Simulation summary

Q: What does HSE06 on r2SCAN geometries give for the recoil ejection of Si from the surface of H-capped Si$_{0.5}$Ge$_{0.5}$(100)-(2×1) surface (one H per dimer atom) in which 6.5 H per nm² have been exchanged for F (kick along the outward normal to the Si atom and not to its ligands, which has 3 Si-F and 1 Si-Ge bonds to the surface or its ligands and lies 0.98 Å below the highest atom, 1.22 nm² cell at 0 K) (remark: not checked against measurements)?
A: The vertical dissociation energy for removing a neutral silicon atom at fixed geometry is 18.15 eV.

Task: estimate the RPBE on r2SCAN geometries result for the recoil ejection of H from the surface of Si(110), with one H on each top Si atom, then modified (added HCl: 0.8 per nm²) (kick along the outward normal to the H atom, which has 1 H-Si bond to the surface and is outermost, 1.25 nm² cell at 0 K) (remark: the same calculation in r2SCAN missed its lab check on differences between elements' cohesive energies).
Answer: vertical dissociation energy for removing a neutral hydrogen atom at fixed geometry 3.48 eV

Q: What does r2SCAN+rVV10 on r2SCAN geometries give for the recoil ejection of HCl from the surface of bare amorphous HfO$_{2}$ plus 10.0 HCl/nm² (0 K, 1.19 nm² cell, kick of HCl as one unit along the outward surface normal, not covalently bound, Cl 1.31 Å beneath the topmost atom) (remark: not checked against measurements; a learned potential made the glass)?
A: The energy to remove a neutral HCl fragment to infinity without any relaxation is 0.53 eV.

Q: What does PBEsol on r2SCAN geometries give for the recoil ejection of Br from the surface of initially clean Cu(110) surface with Br at a coverage of 8.4 × 10¹⁴ cm⁻² (bromine at a depth of 0.16 Å from the slab's highest atom, attached through 5 Br–Cu bonds, recoiling perpendicularly outward, 0 K, 0.72 nm² cell) (remark: the same calculation in r2SCAN missed its lab check on differences between elements' cohesive energies)?
A: The vertical dissociation energy for removing a neutral bromine atom at fixed geometry is 3.07 eV.

Task: estimate the RPBE on r2SCAN geometries result for the recoil ejection of Si(NH2) from the surface of rearranged form of α-cristobalite SiO2(101) with NH2 (Si(NH$_{2}$) launched as a whole along the outward normal, its Si having 3 bonds to surface O and lying 2.35 Å below the outermost atom, 1.63 nm² surface cell, T = 0 K) (remark: not checked against measurements).
Answer: energy to remove a neutral Si(NH$_{2}$) fragment to infinity without any relaxation 14.22 eV

Task: estimate the r2SCAN+rVV10 on r2SCAN geometries result for the recoil ejection of H from the surface of initially bare Mo(110), then modified (added H: 14.3 per nm²) (kick along the outward normal to the H atom, which has 3 H-Mo bonds to the surface and is outermost, 0.84 nm² cell at 0 K) (remark: the same calculation in r2SCAN missed its lab check on differences between elements' cohesive energies).
Answer: vertical dissociation energy for removing a neutral hydrogen atom at fixed geometry 3.21 eV

Q: What does RPBE on r2SCAN geometries give for the recoil ejection of InF from the surface of bare amorphous InGaZnO$_{4}$ plus 3.4 HF/nm² (InF launched as a whole along the outward normal, its In having 4 bonds to surface O and lying 1.92 Å below the outermost atom, 1.16 nm² surface cell, T = 0 K) (remark: not checked against measurements; a learned potential made the glass)?
A: The energy to remove a neutral InF fragment to infinity without any relaxation is 5.97 eV.

Q: What does DFT (r2SCAN) give for the recoil ejection of Ge from the surface of uncovered rutile GeO$_{2}$(110) surface (germanium at a depth of 1.48 Å from the slab's highest atom, attached through 5 Ge–O bonds, recoiling perpendicularly outward, 0 K, 1.07 nm² cell) (remark: not checked against measurements)?
A: The vertical dissociation energy for removing a neutral germanium atom at fixed geometry is 15.12 eV.

Task: estimate the r2SCAN+rVV10 on r2SCAN geometries result for the recoil ejection of O from the surface of initially clean Al(110) surface with O at a coverage of 13.3 × 10¹⁴ cm⁻² (topmost O, bonded to 2 Al atoms of the slab, initial velocity along the outward normal, 0.90 nm² supercell, T = 0 K) (remark: the same calculation in r2SCAN missed its lab check on differences between elements' cohesive energies).
Answer: vertical dissociation energy for removing a neutral oxygen atom at fixed geometry 9.03 eV

Task: estimate the RPBE on r2SCAN geometries result for the recoil ejection of Cl from the surface of initially bare cubic TaN(100), then modified (added Cl: 1.3 per nm²) (outermost Cl coordinated to 1 Ta of the surface, kicked straight out along the normal, lateral cell area 0.77 nm², 0 K) (remark: not checked against measurements).
Answer: vertical dissociation energy for removing a neutral chlorine atom at fixed geometry 4.26 eV